DFT results

HSE06 on r²SCAN geometries run on amorphous InGaZnO4 (a-InGaZnO4), O atom (bonded to 1 In, 1 Ga and 1 Zn; 1.58 Å from the defect) at interstitial H (charge -1; as a hydroxyl; nearest metals Zn at 2.2 Å, Ga at 2.2 Å, Ga at 2.6 Å, Zn at 2.8 Å and In at 3.1 Å) (remark: such values missed their lab check; a learned potential made the glass; metals trap two of the electrons, and in HSE06 such forms are almost never as stable as charge +1; includes a lasting rearrangement of the glass) finished: NQCC C_Q for ¹⁷O = 4.28 MHz
rev-vdW-DF2//r²SCAN+rVV10 run on amorphous SiO2 film surface with an areal OH density of 4.1/nm², reaction O-[C3H9Si]* + Mo(NMe2)4 → O-Mo(NMe2)3* + [C3H9Si]NMe2 (Mo(NMe2)4 = tetrakis(dimethylamido)molybdenum) at a full inhibitor layer of (dimethylamino)trimethylsilane (bound by SiMe3(NMe2) + H* → SiC3H9* + C2H7N; 2.8 per nm²), less one molecule per cell,, 1.45 nm² surface unit cell (remark: not checked against measurements; one patch of a glass that a learned potential made; the slab has a lower form) finished: ΔE_rxn (separated reactants → adsorbed products) = 1.35 eV